Computed values

AlGa$_{5}$PSb$_{5}$ [No. 1], tin-on-antimony substitution (site 5 of 5), 1 in 10 / r²SCAN+SOC (remark: doubtful: it includes the strain energy of another functional's geometry) / substitution energy 1.03 eV
Mo$_{3}$NbS$_{3}$Se$_{5}$ [No. 8], tellurium-on-selenium substitution (site 3 of 5), 1 in 10 / LDA (remark: doubtful: it includes the strain energy of another functional's geometry) / substitution energy 0.71 eV
ordered Ag$_{3}$In$_{0.5}$Al$_{0.5}$ [No. 123], lead-on-silver substitution (next to 8 Ag, 2 Al and 2 In), 1 in 24 / SevenNet-0 (machine-learned potential) / substitution energy 0.71 eV
CaP$_{4}$Y$_{2}$Zr [No. 10], niobium-on-zirconium substitution, 1 in 4 / PET-OMat-S (machine-learned potential) / substitution energy 1.75 eV
LiCa3SbO6 [R-3c], Sn substituting for Sb, 1 in 4 / HSE06 / substitution energy 2.87 eV
ordered CdS$_{0.625}$Se$_{0.125}$Te$_{0.25}$ [No. 25], copper-on-cadmium substitution (site 1 of 6), 1 in 16 / MACE-MPA-0 (machine-learned potential) / substitution energy 0.85 eV
K2NaZnF6 [I4/m], Cd substituting for Zn, 1 in 4 / PBEsol / substitution energy 1.00 eV
Al$_{2}$Co [No. 123], zinc-on-aluminum substitution, 1 in 16 / HSE06 / substitution energy 0.51 eV
2H-TaS2 [P63/mmc], Cl substituting for S, 1 in 16 / optB88-vdW (remark: doubtful: the cells may differ in a second way, such as a distortion that only some of them made, so their differences needn't come from the stated change) / substitution energy -0.59 eV
FePt$_{5}$ [No. 189], nickel-on-iron substitution, 1 in 6 / PBEsol / substitution energy 0.71 eV
CaSc2Zr3N6 [P-1], Bi substituting for Zr (site 2 of 2), 1 in 9 / PBEsol / substitution energy 6.56 eV
PdNi2B [Cmcm], C substituting for B, 1 in 6 / PET-MAD-S 1.6 (machine-learned potential) / substitution energy 1.68 eV
ordered CuIn$_{0.75}$Ga$_{0.25}$O$_{2}$ [No. 10], sulfur-on-oxygen substitution (site 3 of 4), 1 in 16 / r²SCAN+D4 (remark: doubtful: it includes the strain energy of another functional's geometry) / substitution energy 2.56 eV
ordered Ta$_{0.5}$Nb$_{0.5}$Ru$_{2}$Rh [No. 123], tungsten-on-niobium substitution, 1 in 4 / r2SCAN / substitution energy 0.67 eV
In$_{2}$ScZr$_{9}$ [No. 123], lead-on-indium substitution, 1 in 4 / MS-B86bl (remark: doubtful: it includes the strain energy of another functional's geometry) / substitution energy 0.20 eV
ordered Mg$_{0.5}$Zn$_{0.5}$S [No. 33], selenium-on-sulfur substitution (site 2 of 2), 1 in 16 / HSE06 (remark: doubtful: it includes the strain energy of another functional's geometry) / substitution energy 0.25 eV
Au$_{5}$In$_{6}$Sb$_{4}$ [No. 1], cadmium-on-indium substitution (site 5 of 6), 1 in 12 / HSE06 (remark: doubtful: it includes the strain energy of another functional's geometry) / substitution energy -0.07 eV
C$_{3}$FeSc$_{3}$ [No. 63], osmium-on-iron substitution, 1 in 4 / PET-OMat-S (machine-learned potential) / substitution energy -0.28 eV
RbMnO4 [Pnma], Tc substituting for Mn, 1 in 4 / LDA (remark: doubtful: it includes the strain energy of another functional's geometry) / substitution energy -1.36 eV
Sc$_{5}$Sn$_{3}$ [No. 193], germanium-on-tin substitution, 1 in 12 / PET-MAD-S 1.6 (machine-learned potential) / substitution energy -0.23 eV
CuIr$_{7}$ [No. 225], lithium-on-copper substitution, 1 in 4 / vdW-DF-cx (remark: doubtful: it includes the strain energy of another functional's geometry) / substitution energy -1.03 eV
Ag3PO4 [R3c], As substituting for P, 1 in 8 / r²SCAN+rVV10 / substitution energy 3.81 eV
NbRh [No. 51], cobalt-on-rhodium substitution (site 2 of 2), 1 in 12 / r2SCAN / substitution energy 1.18 eV
KTe$_{5}$Tl [No. 8], mercury-on-thallium substitution, 1 in 4 / PBEsol / substitution energy 0.76 eV